First-principles data

Within HSE06 hybrid DFT, Cs2BaSrH6 (P21/c) is found to have a calculated band gap of 3.5 eV. Within DFT (PBEsol), Ti7N8 (P-43m) is found to have a shear modulus of 173 GPa and a Young's modulus of 424 GPa. Within r2SCAN+rVV10, pseudowollastonite-type strontium metagermanate (C2/c) is found to have a formation energy of -2.6 eV/atom. Within r2SCANh, ilmenite-type ZnGeO3 (R-3) is found to have a magnetic moment of 0.0 μB/atom.